Simulation summary

DD-r2SCANH predicts that ferroelectric orthorhombic zirconia has a calculated electronic band gap of 6.16 eV. Experiment gives ZrO2 (phase not stated) a band gap of 5.8 eV.